Simulation summary

According to PBE, HoFe2Ni2Si2 (Pnnm) has a lattice constant a of 7.135 Å, a lattice constant b of 7.139 Å and a lattice constant c of 3.705 Å.
According to WC, an isolated sheet of ordered GeS$_{0.5}$Se$_{0.5}$ (-2% biaxial strain in its plane) has a hole mass (harmonic mean over directions) of 0.111 m_e, an energy relative to the unstrained cell of 7.940 meV/atom and a mean in-plane stress, positive in tension of -1.657 N/m.